Relaxed structures from a DFT study of interstitial O near the interface of amorphous ZrO2 on amorphous Al2O3

They can include metastable forms and reference structures, such as a clean host or a free molecule. Learned potentials proposed many of the starting structures, and made any amorphous part.

A periodic cell (Al52O159Zr40), relaxed in r2SCAN:
251
Lattice="11 0 0 0 11 0 0 0 23.5601" pbc="T T T"
O 0.748 4.5 0.145
Zr 0.047 6.535 0.184
Zr 1.109 9.46 0.346
Zr 4.632 2.203 0.417
O 2.317 0.134 0.502
O 9.625 3.075 0.528
O 3.833 5.34 0.497
O 7.067 7.208 0.49
Zr 8.132 1.775 0.807
O 10.004 8.217 0.998
Zr 8.013 8.884 1.018
Zr 4.481 9.959 1.053
O 8.6 10.901 1.327
O 4.37 7.68 1.441
O 1.454 7.58 1.458
O 0.892 1.938 1.63
O 7.454 4.931 1.591
O 6.3 9.775 1.758
Zr 5.384 5.689 1.939
O 4.33 0.984 1.977
O 5.01 3.585 2.022
O 10.25 5.788 2.101
Zr 0.067 3.788 2.203
O 0.635 9.915 2.288
O 6.95 1.541 2.537
O 3.223 9.766 2.64
Zr 2.068 0.557 2.714
Zr 10.669 8.076 2.974
O 8.528 8.9 3.072
Zr 2.99 7.8 3.238
O 1.594 4.186 3.318
Zr 8.35 5.301 3.399
O 3.934 6.003 3.397
O 6.672 6.644 3.379
Zr 7.474 10.734 3.461
Zr 5.242 2.289 3.591
O 9.56 3.578 3.594
O 1.248 6.978 4.018
O 9.152 0.701 4.092
O 3.308 1.565 4.072
O 7.005 3.87 4.179
O 9.481 6.924 4.353
O 6.094 9.5 4.41
O 1.04 0.705 4.461
O 4.513 3.803 4.719
Zr 2.795 4.835 4.787
Zr 7.533 7.905 4.847
O 10.97 8.975 4.856
Zr 8.433 2.456 5.023
O 6.611 1.348 5.102
O 3.485 8.332 5.079
Zr 10.421 10.814 5.479
O 8.469 9.678 5.595
O 7.654 5.943 5.667
Zr 2.45 1.294 5.917
Zr 0.188 7.092 5.852
O 2.033 3.297 6.045
Zr 5.961 4.707 5.975
Zr 4.846 9.369 6.1
O 4.29 0.347 6.169
O 10.027 1.839 6.248
O 1.782 5.825 6.301
O 10.366 5.326 6.525
O 4.258 5.806 6.494
O 6.54 8.232 6.605
O 7.868 3.498 6.662
O 1.403 10.81 6.798
O 5.1 3.159 7.098
Zr 5.903 1.323 7.412
O 1.097 8.025 7.41
O 9.988 10.339 7.485
Zr 0.842 4.164 7.554
Zr 8.549 5.309 7.599
Zr 7.917 9.541 7.601
O 7.893 0.755 7.704
Zr 2.961 6.836 7.817
O 9.019 7.54 7.86
O 3.779 8.712 7.902
O 5.897 10.265 7.91
O 6.514 5.236 7.96
O 0.979 2.166 8.19
Zr 9.703 1.595 8.293
Zr 0.724 9.788 8.408
O 9.96 3.8 8.485
O 3.951 0.912 8.694
O 1.457 5.641 8.807
Zr 5.088 4.177 8.953
O 3.167 3.527 9.096
O 6.198 2.365 9.227
O 4.287 6.091 9.326
Zr 4.32 10.012 9.462
O 10.722 0.374 9.64
O 8.442 9.466 9.63
Zr 2.37 1.82 9.66
O 8.644 5.637 9.659
O 2.187 10.41 9.8
Zr 9.378 7.561 9.977
O 5.842 8.508 10.118
O 0.136 8.573 10.072
O 9.001 2.216 10.169
O 2.471 7.554 10.166
O 0.881 3.887 10.635
Zr 9.594 4.094 10.684
O 5.747 10.97 10.654
Zr 1.579 5.859 10.88
O 5.552 4.055 11.03
Zr 4.536 7.244 10.972
Zr 5.768 1.901 11.128
Zr 7.222 9.681 11.221
O 10.547 6.135 11.338
O 3.789 1.753 11.369
Zr 10.118 0.875 11.499
Zr 1.64 9.159 11.497
O 3.752 9.153 11.471
O 1.34 1.471 11.611
O 8.349 7.919 11.659
O 8.073 0.484 11.963
O 3.278 5.927 12.127
O 8.186 4.46 12.205
O 6.126 6.561 12.234
O 10.26 2.787 12.317
Al 0.972 3.184 12.265
Al 6.455 4.82 12.289
O 10.941 10.131 12.324
O 1.28 7.409 12.749
Al 2.792 1.242 12.786
O 6.437 2.244 13.02
O 0.851 4.829 13.149
Al 10.795 6.347 13.197
Al 7.467 7.391 13.156
O 6.872 9.145 13.216
O 2.114 10.522 13.357
O 2.244 2.847 13.507
Al 8.049 1.405 13.572
O 4.269 0.643 13.739
Al 2.809 6.663 13.675
O 9.023 6.387 13.759
O 9.754 0.766 13.859
O 6.518 4.683 14.078
Al 0.281 10.706 14.066
Al 8.316 4.601 14.164
O 3.536 8.229 14.15
Al 5.564 1.587 14.413
Al 3.572 10.064 14.399
O 8.605 2.875 14.486
O 4.19 5.854 14.75
O 6.959 0.525 14.758
Al 1.506 3.994 14.756
Al 6.784 9.762 14.864
O 6.653 7.321 14.95
O 0.813 1.22 15.071
Al 10.188 2.161 15.069
O 0.399 6.485 15.084
O 1.829 5.993 15.171
Al 4.837 7.575 15.231
Al 5.316 4.63 15.341
O 10.838 3.848 15.434
O 10.773 9.619 15.364
O 5.126 9.516 15.494
O 5.138 2.832 15.596
O 8.156 9.211 15.818
O 3.053 10.859 15.916
O 8.411 5.247 15.951
O 2.386 3.25 16.127
Al 8.083 7.362 16.13
Al 2.155 1.374 16.196
O 9.603 1.238 16.47
Al 10.28 5.329 16.533
Al 9.285 10.437 16.528
O 9.765 7.188 16.674
Al 10.997 8.45 16.687
O 4.169 7.367 16.887
O 5.829 4.914 17.056
Al 2.335 6.372 17.086
Al 4.295 10.34 17.177
Al 5.482 2.409 17.348
O 1.585 7.986 17.371
O 5.284 0.736 17.484
O 7.224 2.868 17.506
Al 7.649 4.667 17.475
O 0.76 5.57 17.507
Al 8.485 1.673 17.722
O 7.215 7.192 17.685
O 7.978 0 17.776
O 10.346 9.766 17.793
O 2.443 1.59 17.898
Al 2.5 3.425 17.939
Al 5.5 7.634 18.041
O 9.599 4.435 18.069
O 3.197 5.175 18.063
O 5.456 9.355 18.219
O 2.918 10.126 18.381
O 4.38 3.16 18.584
Al 4.904 4.954 18.646
Al 2.074 8.728 18.908
Al 6.836 10.264 18.858
O 1.133 3.589 19.097
Al 0.116 5.095 19.175
O 7.595 5.133 19.21
O 9.113 2.076 19.284
Al 2.623 0.561 19.433
O 5.218 6.567 19.371
Al 8.003 6.99 19.402
Al 10.644 10.424 19.409
O 7.666 8.886 19.637
O 0.802 0.687 19.713
Al 8.805 3.857 19.748
O 9.727 6.845 19.673
O 0.62 9.027 19.862
O 6.659 0.448 20.241
O 1.106 6.254 20.185
O 3.005 7.959 20.174
Al 0.92 2.37 20.367
O 5.328 4.413 20.442
O 2.684 2.043 20.453
Al 3.939 3.22 20.585
Al 10.984 7.568 20.619
O 9.408 10.817 20.567
Al 8.232 1.292 20.683
O 10.254 4.209 20.724
O 3.69 10.67 20.756
O 7.8 3.048 21.005
Al 2.674 6.33 21.012
Al 5.739 6.063 21.141
O 7.245 6.987 21.098
O 2.954 4.549 21.333
Al 7.23 8.719 21.337
Al 5.245 0.299 21.422
Al 3.933 8.926 21.365
O 5.026 2.217 21.591
O 5.637 9.378 21.619
Al 6.36 3.448 21.835
O 4.354 6.943 21.894
O 0.421 2.413 22.093
O 0.105 8.057 22.32
Al 9.472 10.647 22.328
O 8.415 1.037 22.461
O 6.42 5.066 22.543
O 8.366 9.287 22.549
Al 10.329 3.843 22.566
O 2.013 6.383 22.729
O 9.413 5.484 22.941
O 0.038 10.944 23.035
Al 2.503 4.532 23.111
O 3.153 8.876 23.062
O 5.1 0.317 23.207
O 2.766 2.759 23.409
Al 1.261 1.52 23.452
O 6.56 2.699 23.491
Al 7.747 5.672 23.533
Al 3.506 7.07 23.534

A periodic cell (Al52O159Zr40, charge +1, net moment 1 μB), relaxed in r2SCAN:
251
Lattice="11 0 0 0 11 0 0 0 23.5601" pbc="T T T"
O 0.723 4.511 0.102
Zr 0.032 6.538 0.172
Zr 1.129 9.471 0.288
Zr 4.618 2.244 0.425
O 2.326 0.145 0.494
O 9.61 3.089 0.504
O 3.859 5.355 0.482
O 6.973 7.171 0.536
Zr 8.105 1.803 0.784
O 9.889 8.166 0.987
Zr 7.935 8.86 1.002
Zr 4.422 9.997 1.019
O 1.38 7.637 1.437
O 4.322 7.729 1.425
O 8.514 10.919 1.381
O 0.848 1.919 1.624
O 7.455 4.924 1.577
O 6.232 9.767 1.758
Zr 5.404 5.737 1.901
O 4.317 1.026 1.988
O 5 3.631 2.044
Zr 10.995 3.777 2.146
O 10.2 5.749 2.08
O 0.588 9.952 2.239
O 6.949 1.62 2.577
O 3.192 9.809 2.65
Zr 2.021 0.584 2.74
Zr 10.638 8.17 2.909
O 1.658 4.29 3.003
O 8.482 8.954 3.081
Zr 2.964 7.856 3.217
Zr 7.422 10.77 3.349
Zr 8.35 5.327 3.361
O 3.946 6.082 3.367
O 6.686 6.661 3.374
Zr 5.178 2.326 3.608
O 9.537 3.569 3.621
O 1.196 7.041 3.926
O 3.268 1.584 4.099
O 6.997 3.939 4.234
O 8.998 0.672 4.303
O 9.44 6.964 4.318
O 0.967 0.718 4.479
O 6.117 9.614 4.468
Zr 2.716 4.858 4.561
O 4.453 3.849 4.747
O 10.982 9.045 4.808
Zr 7.495 7.936 4.871
Zr 8.351 2.508 5.076
O 3.446 8.358 5.103
O 6.455 1.519 5.21
O 1.74 3.339 5.606
Zr 10.397 10.803 5.556
Zr 0.115 7.136 5.742
O 7.563 6.01 5.758
O 8.593 9.472 5.773
Zr 2.349 1.383 5.97
Zr 5.888 4.746 6.004
O 1.689 5.84 6.083
Zr 4.795 9.429 6.115
O 4.189 0.401 6.26
O 10.073 1.989 6.327
O 10.211 5.419 6.477
O 4.223 5.903 6.464
O 6.455 8.28 6.625
O 7.752 3.521 6.748
O 1.351 10.82 6.798
O 4.915 3.242 7.213
Zr 0.697 4.102 7.188
Zr 5.8 1.37 7.412
O 1.013 8.029 7.351
O 7.824 0.757 7.634
Zr 8.47 5.335 7.64
Zr 2.883 6.873 7.609
O 9.981 10.428 7.611
Zr 7.87 9.5 7.674
O 1.609 2.337 7.911
O 3.711 8.736 7.924
O 5.849 10.311 7.932
O 6.415 5.323 8.038
O 8.883 7.514 7.997
Zr 9.552 1.585 8.283
Zr 0.782 9.813 8.426
O 10.007 3.741 8.46
O 1.587 5.392 8.489
O 3.973 0.964 8.842
Zr 5.112 4.176 9.032
O 6.18 2.388 9.249
O 4.027 6.112 9.416
O 0.042 0.726 9.543
Zr 4.344 10.023 9.48
O 8.602 5.561 9.702
O 8.552 9.525 9.673
Zr 2.259 1.733 9.76
O 3.248 3.648 9.804
O 2.212 10.401 9.846
O 2.038 7.483 10.05
Zr 9.385 7.484 10.019
O 5.928 8.499 10.081
O 0.116 8.628 10.084
O 8.979 2.173 10.188
Zr 2.119 5.291 10.44
O 0.868 3.649 10.608
Zr 9.659 4.05 10.66
O 5.781 10.955 10.715
Zr 4.717 7.2 11.018
O 5.672 4.087 11.088
O 10.747 6.037 11.073
Zr 5.663 1.9 11.16
Zr 7.301 9.724 11.227
O 3.714 8.932 11.319
O 3.736 1.619 11.439
Zr 10.2 0.876 11.499
Zr 1.6 9.023 11.578
O 8.35 7.873 11.677
O 1.329 1.397 11.763
O 8.194 0.426 11.987
O 3.268 6.073 12.06
O 10.272 2.771 12.338
O 8.341 4.53 12.276
O 6.186 6.528 12.267
O 10.966 10.101 12.292
Al 1.005 3.125 12.354
Al 6.605 4.798 12.353
Al 0.086 6.236 12.788
Al 2.794 1.19 12.909
O 6.479 2.16 13.001
O 1.258 7.513 12.983
O 1.012 4.787 13.091
Al 7.354 7.517 13.181
O 6.801 9.223 13.183
O 2.15 10.441 13.382
Al 8.105 1.3 13.599
O 2.307 2.831 13.571
O 4.293 0.603 13.796
Al 2.822 6.597 13.762
O 9.835 0.716 13.857
O 9.728 5.955 13.933
O 6.674 4.641 14.118
O 3.573 8.209 14.147
Al 0.336 10.653 14.079
Al 8.467 4.453 14.217
O 8.835 7.074 14.163
Al 5.616 1.53 14.437
O 8.651 2.749 14.525
Al 3.594 10.025 14.469
O 4.398 5.847 14.606
O 7.001 0.459 14.781
Al 1.608 4.09 14.828
Al 6.785 9.679 14.924
O 6.621 7.483 14.962
O 0.878 1.18 15.059
Al 10.273 2.106 15.081
O 1.99 5.854 15.227
Al 4.839 7.538 15.226
Al 5.401 4.604 15.327
O 10.874 3.842 15.397
O 10.839 9.613 15.406
O 5.111 9.543 15.537
O 5.212 2.796 15.607
O 8.22 9.21 15.841
O 8.453 5.18 15.959
Al 8.245 7.331 16.008
O 3.062 10.851 15.959
Al 2.176 1.361 16.234
O 2.405 3.202 16.176
O 9.694 1.228 16.511
O 9.98 7.078 16.511
Al 10.274 5.205 16.588
Al 9.321 10.432 16.558
Al 0.052 8.451 16.724
O 4.243 7.298 16.867
Al 2.31 6.271 16.987
O 5.842 4.904 17.059
Al 4.325 10.316 17.192
Al 5.521 2.386 17.38
O 1.627 7.921 17.358
O 7.257 2.875 17.549
Al 7.641 4.709 17.504
O 0.76 5.481 17.516
O 5.335 0.702 17.578
O 7.356 7.12 17.612
Al 8.546 1.695 17.735
O 8.018 0.025 17.782
O 10.345 9.71 17.826
O 2.456 1.558 17.942
Al 2.512 3.402 17.972
Al 5.611 7.59 17.96
O 9.593 4.389 18.098
O 3.185 5.168 18.099
O 5.499 9.305 18.178
O 2.953 10.085 18.396
O 4.392 3.147 18.589
Al 4.89 4.962 18.634
Al 6.817 10.299 18.811
Al 2.123 8.665 18.883
O 1.14 3.553 19.138
Al 0.136 5.062 19.202
O 9.156 2.06 19.319
O 7.614 5.136 19.254
O 5.314 6.572 19.333
Al 2.647 0.52 19.448
Al 8.027 6.996 19.396
Al 10.669 10.38 19.43
O 9.749 6.874 19.643
O 7.644 8.888 19.596
O 0.825 0.638 19.743
Al 8.801 3.842 19.761
O 0.677 8.997 19.858
O 1.106 6.229 20.212
O 3.038 7.915 20.166
O 6.672 0.431 20.254
Al 0.944 2.314 20.378
O 5.316 4.423 20.433
O 2.703 2.008 20.483
Al 3.938 3.214 20.579
Al 0.003 7.561 20.612
O 9.418 10.776 20.578
Al 8.242 1.271 20.684
O 10.233 4.243 20.732
O 3.717 10.65 20.756
O 7.799 3.023 21.012
Al 2.686 6.308 21.004
Al 5.78 6.073 21.102
O 7.284 7.011 21.118
Al 7.232 8.748 21.3
Al 3.962 8.907 21.335
Al 5.255 0.302 21.431
O 2.957 4.536 21.35
O 5.028 2.223 21.596
O 5.648 9.385 21.659
Al 6.352 3.455 21.811
O 4.388 6.944 21.878
O 0.408 2.404 22.087
O 0.099 8.078 22.322
Al 9.47 10.626 22.329
O 8.418 1.02 22.474
Al 10.325 3.857 22.532
O 6.433 5.07 22.514
O 8.334 9.292 22.569
O 2.027 6.398 22.736
O 9.399 5.505 22.933
O 3.149 8.888 23.029
O 0.024 10.949 23.047
Al 2.497 4.547 23.119
O 5.104 0.353 23.222
O 2.745 2.776 23.437
Al 1.257 1.532 23.45
O 6.549 2.728 23.495
Al 7.736 5.68 23.511
Al 3.538 7.08 23.495

A periodic cell (Al52O159Zr40), relaxed in r2SCAN:
251
Lattice="11 0 0 0 11 0 0 0 23.5601" pbc="T T T"
O 0.692 4.504 0.134
Al 3.289 7.124 0.054
Zr 0.011 6.553 0.156
Zr 4.608 2.252 0.419
Zr 1.099 9.459 0.365
O 9.591 3.092 0.517
O 3.725 5.398 0.533
O 7.059 7.219 0.547
O 2.296 0.146 0.559
Zr 8.108 1.787 0.809
O 10.073 8.283 1.037
Zr 8.015 8.898 1.043
Zr 4.47 9.976 1.024
O 1.638 7.544 1.278
O 4.364 7.764 1.398
O 8.579 10.931 1.422
O 7.433 4.957 1.603
O 0.838 1.935 1.66
O 6.298 9.803 1.747
Zr 5.35 5.788 1.869
O 4.328 1.066 1.986
O 4.995 3.666 2.005
O 10.208 5.856 2.111
Zr 10.998 3.801 2.157
O 0.753 9.803 2.382
O 6.949 1.608 2.587
O 3.322 9.86 2.691
Zr 2.083 0.593 2.753
Zr 10.631 8.055 3.042
O 1.617 4.317 3.065
O 8.495 8.927 3.103
Zr 2.948 7.92 3.225
Zr 8.294 5.333 3.403
O 3.923 6.14 3.353
O 6.637 6.681 3.392
Zr 7.436 10.777 3.429
Zr 5.183 2.383 3.591
O 9.503 3.596 3.588
O 1.228 7.051 3.931
O 3.292 1.606 4.105
O 9.068 0.733 4.223
O 6.96 3.92 4.235
O 9.397 6.957 4.394
O 6.071 9.577 4.447
O 0.985 0.738 4.463
Zr 2.672 4.988 4.598
O 4.42 3.919 4.7
Zr 7.467 7.94 4.871
O 10.913 8.971 4.954
Zr 8.366 2.51 5.05
O 3.426 8.406 5.119
O 6.486 1.463 5.169
Zr 10.417 10.831 5.529
O 1.819 3.395 5.641
O 7.554 5.979 5.717
O 8.489 9.645 5.654
Zr 2.343 1.405 5.968
Zr 5.84 4.789 5.984
Zr 10.94 7.144 6.036
Zr 4.777 9.453 6.115
O 1.623 5.918 6.162
O 4.16 0.423 6.257
O 10.07 1.979 6.309
O 10.207 5.189 6.307
O 4.19 5.953 6.425
O 7.761 3.462 6.748
O 6.504 8.31 6.651
O 1.308 10.856 6.777
O 4.902 3.296 7.193
Zr 0.75 4.125 7.21
Zr 5.773 1.434 7.401
O 1.104 8.086 7.446
O 7.803 0.815 7.64
Zr 8.521 5.266 7.581
Zr 7.822 9.693 7.575
O 9.929 10.467 7.577
Zr 2.9 6.912 7.683
O 9.378 7.313 7.714
O 1.593 2.329 7.918
O 3.776 8.759 7.939
O 5.837 10.375 7.889
O 6.465 5.334 7.978
Zr 9.544 1.652 8.274
Zr 0.729 9.872 8.445
O 10.038 3.771 8.469
O 1.604 5.423 8.533
O 3.992 1.026 8.833
Zr 5.175 4.226 9.038
O 6.2 2.404 9.207
O 4.144 6.054 9.394
O 10.972 0.745 9.536
O 8.43 9.315 9.499
Zr 4.332 10.083 9.49
O 8.599 5.579 9.655
Zr 2.283 1.791 9.77
O 3.303 3.64 9.813
O 2.2 10.454 9.785
Zr 9.459 7.468 9.947
O 5.815 8.524 10.112
O 0.08 8.708 10.053
O 8.946 2.242 10.18
O 2.371 7.428 10.232
Zr 2.193 5.322 10.474
O 0.881 3.676 10.615
O 5.871 10.996 10.608
Zr 9.673 4.083 10.672
O 10.779 6.068 11.015
Zr 4.482 7.317 11.025
Zr 5.672 1.911 11.124
O 5.797 4.059 11.06
Zr 7.285 9.655 11.161
O 3.755 1.586 11.447
O 3.72 9.185 11.418
Zr 10.204 0.867 11.494
Zr 1.623 9.024 11.524
O 8.369 7.857 11.617
O 1.336 1.416 11.745
O 8.228 0.353 11.934
O 3.367 5.884 12.152
O 6.113 6.589 12.23
O 10.248 2.759 12.322
Al 0.977 3.142 12.35
Al 6.603 4.901 12.321
O 10.975 10.118 12.289
O 8.392 4.658 12.369
Al 0.116 6.316 12.73
Al 2.782 1.192 12.91
O 1.419 7.484 12.888
O 6.486 2.076 12.971
O 0.886 4.791 13.112
Al 7.348 7.511 13.122
O 6.822 9.22 13.15
O 2.124 10.46 13.413
Al 8.09 1.246 13.561
O 2.276 2.853 13.563
O 4.273 0.606 13.813
Al 2.857 6.566 13.77
O 10.011 7.119 13.795
O 9.812 0.705 13.861
O 6.56 4.583 14.075
O 8.667 6.698 14.114
O 3.595 8.198 14.146
Al 0.324 10.646 14.075
Al 8.322 4.428 14.248
Al 5.619 1.507 14.429
O 8.596 2.725 14.497
Al 3.577 10.02 14.461
O 4.373 5.849 14.692
O 6.998 0.427 14.777
Al 1.548 4.099 14.82
Al 6.775 9.649 14.898
O 6.597 7.474 14.952
O 0.841 1.196 15.067
Al 10.222 2.102 15.073
O 1.963 5.848 15.217
Al 5.345 4.569 15.341
Al 4.828 7.538 15.257
O 10.806 3.861 15.383
O 10.821 9.632 15.427
O 5.109 9.541 15.545
O 5.19 2.763 15.616
O 8.22 9.181 15.809
O 8.416 5.092 15.971
Al 8.187 7.319 15.989
O 3.046 10.844 15.961
Al 2.153 1.354 16.229
O 2.354 3.205 16.175
O 9.654 1.223 16.514
O 9.913 7.04 16.5
Al 9.309 10.416 16.542
Al 10.233 5.176 16.608
Al 0.003 8.418 16.705
O 4.215 7.321 16.899
Al 2.279 6.255 16.977
O 5.814 4.872 17.072
Al 4.311 10.306 17.193
O 1.581 7.898 17.347
Al 5.488 2.372 17.393
Al 7.604 4.663 17.519
O 0.733 5.452 17.507
O 5.3 0.696 17.603
O 7.226 2.843 17.564
O 7.316 7.112 17.614
Al 8.509 1.66 17.75
O 10.305 9.676 17.828
O 7.995 10.988 17.786
O 2.451 1.554 17.939
Al 2.487 3.396 17.971
Al 5.579 7.593 17.992
O 9.579 4.367 18.121
O 3.168 5.158 18.09
O 5.484 9.306 18.2
O 2.926 10.068 18.385
O 4.375 3.146 18.616
Al 4.872 4.959 18.655
Al 6.812 10.27 18.844
Al 2.102 8.643 18.87
O 1.126 3.532 19.15
Al 0.123 5.037 19.201
O 9.115 2.05 19.331
O 7.589 5.113 19.253
Al 2.641 0.499 19.444
O 5.288 6.566 19.362
Al 7.981 6.969 19.415
Al 10.655 10.363 19.42
O 7.611 8.856 19.641
O 0.813 0.625 19.735
O 9.706 6.86 19.653
Al 8.786 3.834 19.779
O 0.659 8.982 19.848
O 1.096 6.231 20.154
O 3.026 7.907 20.152
O 6.663 0.416 20.274
Al 0.946 2.291 20.394
O 2.699 1.981 20.49
O 5.309 4.426 20.466
Al 3.931 3.197 20.582
Al 10.979 7.543 20.595
O 9.412 10.772 20.575
Al 8.225 1.266 20.711
O 10.221 4.241 20.746
O 3.714 10.624 20.747
O 7.795 3.031 21.048
Al 2.665 6.3 20.99
Al 5.701 6.084 21.173
O 7.24 6.972 21.153
O 2.941 4.518 21.337
Al 5.237 0.281 21.438
Al 7.215 8.713 21.355
Al 3.933 8.872 21.369
O 5.025 2.217 21.599
O 5.628 9.362 21.701
Al 6.339 3.463 21.838
O 4.298 6.947 21.931
O 0.396 2.398 22.1
O 0.037 8.061 22.3
Al 9.485 10.616 22.323
O 8.42 1.001 22.49
Al 10.305 3.849 22.548
O 6.36 5.074 22.593
O 8.355 9.28 22.584
O 1.926 6.349 22.652
O 9.38 5.5 22.948
O 3.079 8.918 23.031
Al 2.456 4.542 23.107
O 0.019 10.948 23.077
O 5.078 0.354 23.221
O 2.724 2.772 23.434
Al 1.235 1.527 23.484
O 6.552 2.708 23.502
Al 7.719 5.688 23.534
